DFT results

crystal; space group; case; theory; remark; result
zinc telluride (ZnTe); #186; Te_i center; r2SCAN+rVV10 with HSE06 band edges; -; "number of unpaired electrons (q = +2) 0.00; number of unpaired electrons (q = +1) 1; number of unpaired electrons (q = 0) 0.00; number of unpaired electrons (q = -2) 0.00"
GaZn2PN4; #82; Vac_Ga center; DFT-HSE06; -; "E(0/-) - E_VBM 1.48 eV; E_CBM - E(0/-) 2.40 eV; E(-/2-) - E_VBM 1.51 eV; E_CBM - E(-/2-) 2.37 eV; E(2-/3-) - E_VBM 2.11 eV; E_CBM - E(2-/3-) 1.77 eV"
HZO (HfZrO4); #7; W_Hf–Vac_Hf, ordered mixed crystal; DFT-HSE06; "W_Hf–v_Hf can rearrange into a lower defect; v_Hf can rearrange into a lower defect; a level of W_Hf–v_Hf may be missing"; "pairing energy for (W_Hf-Vac_Hf)²⁻ from W_Hf²⁺ + Vac_Hf⁴⁻ (positive if bound) 1.69 eV; pairing energy for (W_Hf-Vac_Hf)³⁻ from W_Hf⁺ + Vac_Hf⁴⁻ (positive if bound) 0.87 eV"
GaY3S; #63; (0 0 1)-oriented surface, outermost layer YGa, subsurface Y and, on the other side, outermost layer Y, subsurface S; r2SCAN+rVV10; -; "averaged surface energy E_surf 1.26 J/m²; directionally averaged mean tensile surface stress f 0.7 N/m"
PdBaSb; #187; (10-11)-oriented surface, outermost layer Sb, subsurface Ba; r2SCAN+rVV10; -; work function Φ 3.84 eV
Bi2CaBa2; #36; Ba_Ca center, under the most favorable growth conditions for the defect; r2SCAN+rVV10 with HSE06 band edges; -; defect formation enthalpy with the Fermi energy at midgap 0.67 eV
indium phosphide (InP); -; (1 0 0)-oriented surface, outermost layer a half layer of In, subsurface P; r2SCAN+rVV10; -; outward displacement of the outermost In atoms relative to the slab centre -1.11 Å
wurtzite beryllium oxide; #186; Cl_O center; r2SCAN with HSE06 band edges; -; "number of unpaired electrons (q = +1) 0.00; number of unpaired electrons (q = 0) 1; number of unpaired electrons (q = -1) 0.00"
InHg2AgS4; #121; (1 1 0)-oriented surface, outermost layer Hg2S2, subsurface AgInS2, from the bulk band edges; r2SCAN+rVV10; -; E_vac − E_VBM 5.94 eV
SnPbTe2; #166; Vac_Te center; r2SCAN+rVV10 with HSE06 band edges; further charges may be stable; "ZPL position for electron capture by a center of charge +1 0.35 eV; structural relaxation energy after a defect of charge +1 captures an electron 0.27 eV; avg. phonon energy (e⁻ capture at q = +1) 8 meV; Huang–Rhys factor (lower bound) for electron capture in the +1 charge state 32.6; classical ΔE_b for nonradiative electron capture at charge +1 0.01 eV"
brownmillerite GaMnSr2O5; -; (1 1 0)-oriented surface, outermost layer a half layer of Mn, subsurface SrO; r2SCAN+U; -; outward displacement of the outermost Mn atoms relative to the slab centre -0.26 Å
CaAl2SiO6; Cc; Si on Al's site, site 4a at 0.3 0.4 0.97; r2SCAN with HSE06 band edges; -; "number of unpaired electrons (q = +1) 0.00; number of unpaired electrons (q = 0) 1; number of unpaired electrons (q = -1) 0.00"
In2Co3S2; #166; (0001)-oriented surface, outermost layer In, subsurface S; DFT-r2SCAN; -; work function Φ 4.75 eV
Li4SeO5; #15; C_O center, crystallographic site 8f, atomic coordinates (0.09, 0.18, 0.93); r2SCAN with HSE06 band edges; further charges may be stable; "E(2+/+) - E_VBM 0.99 eV; E_CBM - E(2+/+) 3.81 eV; E(+/0) - E_VBM 2.72 eV; E_CBM - E(+/0) 2.09 eV"
monoclinic Cu2SiS3; Cc; Ni on Cu's site, site 4a at 0 0.25 0.5; r2SCAN with HSE06 band edges; -; "E(+/0) - E_VBM 0.73 eV; E_CBM - E(+/0) 1.72 eV; E(0/-) - E_VBM 1.67 eV; E_CBM - E(0/-) 0.78 eV"
Ni0.875Mg0.125WO4; #13; disordered solid solution; DFT-HSE06; -; calculated bandgap 4.06 eV
La6Ti3S14; P3; -; DFT-r2SCAN; -; "nearest-neighbour Ti–S distance 2.24 Å; nearest-neighbour La–S distance 2.86 Å"
SnZnP14; #62; S_P center, Wyckoff position 8d at (0.14, 0.05, 0.12), chemical potential limit that minimizes the defect formation energy; r2SCAN with HSE06 band edges; -; "defect formation energy of the +1 charge state for E_F at the valence band edge 0.03 eV; defect formation energy of the 0 charge state for E_F at the valence band edge 1.38 eV; defect formation energy of the -1 charge state for E_F at the valence band edge 2.85 eV"
Sn3Zn3Cu6Se4S8; #8; (0 1 0)-oriented surface, outermost layer Zn3Sn3Se4S2, subsurface Cu6S6 and, on the other side, outermost layer Cu6S6, subsurface Zn3Sn3Se4S2; DFT-r2SCAN; -; "averaged surface energy E_surf 0.50 J/m²; directionally averaged mean tensile surface stress f 0.4 N/m"
Zn2MgO3; #44; (1 3 2)-oriented surface, outermost layer Zn2MgO3, subsurface Zn2MgO3; DFT-r2SCAN; -; "averaged surface energy E_surf 1.28 J/m²; directionally averaged mean tensile surface stress f -0.8 N/m"
LaAgIn5; P4/mmm; (100) surface, ending in half a plane of In over LaAgIn2; DFT-r2SCAN; -; mean in-plane tensile surface stress 1.1 N/m
Cu2CsBr3; #63; (0 1 0)-oriented surface, outermost layer a half layer of Cu, subsurface 2 Br, from the bulk band edges; DFT-HSE06; -; electron affinity χ 2.97 eV
Pd3RuLa2Ge4; #115; (0 0 1)-oriented surface, outermost layer a half layer of La, subsurface Ge and, on the other side, outermost layer a half layer of La, subsurface Pd; DFT-r2SCAN; -; "averaged surface energy E_surf 1.43 J/m²; directionally averaged mean tensile surface stress f 0.3 N/m"
Sc16O15; #166; (10-11)-oriented surface, outermost layer 3 O, subsurface 4 Sc and, on the other side, outermost layer 4 Sc, subsurface 4 O, 4 Sc, 4 O, 4 Sc and 4 O; DFT-r2SCAN; -; "averaged surface energy E_surf 1.30 J/m²; directionally averaged mean tensile surface stress f 1.0 N/m"
zinc tantalate (ZnTa2O6); #44; (1 1 0)-oriented surface, outermost layer a half layer of O, subsurface O and Ta, from the bulk band edges; DFT-r2SCAN; -; electron affinity χ 4.22 eV
Rh4Mg; #87; (1 1 0)-oriented surface, outermost layer a half layer of Mg, subsurface Rh; DFT-r2SCAN; -; mean in-plane tensile surface stress 2.0 N/m
Zn2CdSe3; #9; (1 0 1)-oriented surface, outermost layer Se, subsurface CdZn2Se, from the bulk band edges; DFT-HSE06; -; electron affinity χ 4.12 eV
PtFe2Ba3O9; #186; (10-10)-oriented surface, outermost layer a half layer of Ba2Fe2, subsurface O, from the bulk band edges; DFT-HSE06; -; electron affinity χ 3.12 eV
Be5Fe; #216; (1 0 0)-oriented surface, outermost layer a half layer of Be, subsurface 2 Be; DFT-r2SCAN; -; work function Φ 4.87 eV
Sb4(P2Se6)3; P21/c; F on Se's site, site 4e at 0.16 0.65 0.11; DFT-HSE06; -; "E(+/-) - E_VBM 1.35 eV; E_CBM - E(+/-) 0.71 eV"
MgGeN2; Cm; Ge on N's site, site 2a at 0.2 0 0.09; DFT-HSE06; further charges may be stable; "E(2+/+) - E_VBM 0.22 eV; E_CBM - E(2+/+) 2.54 eV; E(+/0) - E_VBM 0.81 eV; E_CBM - E(+/0) 1.94 eV; E(0/-) - E_VBM 1.96 eV; E_CBM - E(0/-) 0.80 eV"
ScLiCs2Cl6; #166; Sc_Li center, under the most favorable growth conditions for the defect; r2SCAN+rVV10 with HSE06 band edges; further charges may be stable; defect formation enthalpy with the Fermi energy at midgap -2.40 eV